Within r²SCAN with semicore states, an O atom (bonded to 1 In and 2 Ga at 1.79 to 2.23 Å) in a-InGaZnO<sub>4</sub> (cooling rate 3 K/ps) (undefected host, quenched structure no. 5) (remark: such values missed their lab check; a learned potential made the glass) is found to have a quadrupole coupling C_Q of ¹⁷O of 5.47 MHz.